Zr$_{2}$Au (space group C2/m, #12) was studied in r²SCAN, where its compression modulus equals 122 GPa.